Calculated properties

| Crystal | Symmetry | System | Functional | Remark | Result |
|---|---|---|---|---|---|
| Cr2 O8 Sr3 (100) | C2 | 4.3 Å thick layer | DFT-PBEsol | - | largest local magnetic moment (spin contribution) 0.737 μB |
| In5GaAs2Sb4 | Pm | neutral In vacancy (site 2 of 5), 24-atom cell, from the pure elements | DFT (LDA) | doubtful: it includes the strain energy of another functional's geometry | E_f 0.91 eV |